First-principles data

Experiment gives unstrained Co2B (CuAl2 type (C16), I4/mcm) a = 5.01, c = 4.21 Å. Experiment gives unstrained Co2B (I4/mcm) a density of 8100 kg/m³. At the GGA-PBEsol level, Co2B [I4/mcm] (+1.2% biaxial strain in the (001) plane) shows a lattice constant a of 4.960 Å, a lattice constant c of 4.121 Å, a density of 8.429 g/cm³, a mean distance to the nearest neighbour of 2.100 Å, a shortest distance from B to its first shell of neighbours of 2.061 Å and a longest distance from B to its first shell of neighbours of 2.119 Å. According to r2SCAN+D3(BJ), C₁₂H₁₂N₂O₂ [#2] (at p = 3 GPa) has a volume of 7.8 Å³/atom. At the HSE level, Ni₈Fe₃Mn [#69] shows a magnetic moment of 1.60 μB/atom. According to GGA-PBEsol, In3AlSbP2As [Ima2] (+2% biaxial strain in the (001) plane, other dimensions held) (remark: doubtful: the gap is so narrow that the bands may be crossed or inverted) has a calculated band gap of 0.04 eV. At the optPBE-vdW level, VPtAl [P63/mmc] (no spin) shows a density of states within about 0.4 eV of the Fermi level of 1.141 states/eV per atom and an energy relative to the ferromagnetic start of 2.78 meV per V atom. At the r²SCAN level, TiCu2 [Cmcm] (-0.75% uniaxial strain along [001]) shows a density of states within about 0.2 eV of the Fermi level of 0.504 states/eV per atom, an energy relative to the unstrained cell of 0.456 meV/atom and a uniaxial stress, positive in tension of -1.626 GPa. At the PET-MAD-S 1.6 (machine-learned potential) level, HfSr₂Se₄ [#139] shows a lowest optical phonon at the zone centre (negative if imaginary) of -30.91 cm⁻¹. At the rev-vdW-DF2 level, InSb4Te7 [P-3m1] shows a density of states within about 0.4 eV of the Fermi level of 0.276 states/eV per atom. At the GGA-PBEsol level, PbMgSSe [#160] (under uniaxial strain of +2.4% in the [0001] direction, other dimensions fixed) shows an energy relative to the unstrained cell of 4.070 meV/atom and a uniaxial stress, positive in tension of 2.392 GPa. At the GGA-PBEsol level, LaNa₂SbSe₄ [#10] shows a mean distance from the Sb site to its 6 nearest neighbours of 2.888 Å. According to PBEsol+DMFT, CrPd2Zn6 [C2/m] (on the lattice of CrPd2Au6) has a largest lasting moment of a d shell in the paramagnet of 4.120 μB and a largest instantaneous moment of a d shell of 4.220 μB. At the r²SCAN level, D1a Ni₄W (uniaxially strained by +2.4% along [110]) shows a density of states within about 0.2 eV of the Fermi level of 0.847 states/eV per atom, an energy relative to the unstrained cell of 4.398 meV/atom and a uniaxial stress, positive in tension of 5.406 GPa. At the GGA-PBEsol level, SnFeY₃ [#221] shows a formation energy of -0.20 eV/atom. At the PBEsol+DMFT level, Cr₃V₃Sb₂ [#155] (at p = 5 GPa) shows a calculated band gap of 0.00 eV. According to r2SCAN+rVV10, Si₂H₂Cl₄ [#14] (remark: doubtful) has a hole mass (harmonic mean over directions) of 6.070 m_e. At the HSE06@PBE level, Rb2Pt3S4 [Fmmm] shows a calculated smallest direct gap of 2.555 eV. According to GW (G0W0@r2SCAN), SnPb₄Se₅ [#166] has a calculated band gap of 0.39 eV. At the MACE-MPA-0+D3(BJ) (machine-learned potential) level, BiBr₃ [#148] shows a shear modulus (Hill average) of 5.90 GPa, a Young's modulus (Hill average) of 15.06 GPa, an elastic constant C11 of 21.20 GPa, an elastic constant C12 of 9.20 GPa, an elastic constant C13 of 5.81 GPa and an elastic constant C33 of 18.15 GPa. At the r²SCAN level, Pb₃Pd₂RuMg₃ [#189] (lattice fixed to that of Mg₃RuPd₂Sn₃) shows a density of states within about 0.2 eV of the Fermi level of 0.420 states/eV per atom. At the SevenNet-0 (machine-learned potential) level, RuNi3Ti3Al [R3m] shows a bulk modulus of 150 GPa. According to GGA-PBEsol, Ni₄FeMn₃ [#139] has a density of 8.127 g/cm³, a mean distance to the nearest neighbour of 2.487 Å, a lattice constant a of 3.796 Å, a lattice constant c of 12.92 Å and a mean distance from the Fe site to its 12 nearest neighbours of 2.552 Å. At the PET-OMat-S (machine-learned potential) level, Sr4CdS5 [I4/mmm] shows a shear modulus (Hill average) of 30.19 GPa, a Young's modulus (Hill average) of 75.28 GPa, an elastic constant C11 of 87.78 GPa, an elastic constant C12 of 35.87 GPa, an elastic constant C13 of 23.79 GPa and an elastic constant C33 of 103.6 GPa. According to r²SCAN, Ga₂CoHf [#63] (+1% (100) biaxial strain) has a calculated band gap of 0.00 eV. According to MVS, SnPdGd [#189] (lattice fixed to that of GdPdAl) has a density of states within about 0.2 eV of the Fermi level of 0.305 states/eV per atom, a spin polarisation near the Fermi level of 14.90 % and a largest spin moment on one atom of 6.856 μB. According to HSE, Sn₃Ge₂SiN₈ [#160] has a calculated smallest direct gap of 2.055 eV and a hole mass (harmonic mean over directions) of 0.647 m_e. According to GGA-PBEsol, Ni₂GeSe₄ [#227] has a density of states within about 0.4 eV of the Fermi level of 0.632 states/eV per atom. According to HSE06+BSE, SnC₂O₄ [#15] has a binding energy of the lowest direct exciton of 1.578 eV and an energy of the lowest bright exciton of 2.873 eV. According to r²SCAN, Au₅Y₂P₂ [#123] has a density of states within about 0.2 eV of the Fermi level of 0.428 states/eV per atom. According to r2SCAN+D3(BJ), N₃Cl [#36] (at p = 2 GPa) (remark: doubtful) has a hole mass (harmonic mean over directions) of 6.228 m_e. According to WC+SOC, In₃Pd₂ [#164] has a density of states within about 0.2 eV of the Fermi level of 0.300 states/eV per atom. According to SevenNet-l3i5 (machine-learned potential), MoCo5 [Cmmm] has a formation energy of -0.03 eV/atom. At the r²SCAN level, In₃ScS₆ [#148] (under biaxial strain of +1% in the (10-10) plane, other dimensions fixed) shows a mean distance to the nearest neighbour of 2.578 Å, a shortest distance from Sc to its first shell of neighbours of 2.582 Å and a longest distance from Sc to its first shell of neighbours of 2.632 Å.